We ran ωB97X-D3(BJ) on gaseous SbH2(OtBu)⁻ (doublet, anion of: (tert-butoxo)dihydridoantimony) and found that its highest Hirshfeld spin population ρ_spin of an individual monatomic H ligand on the central Sb is 0.08 and its Hirshfeld spin density on the OtBu ligand is 0.18.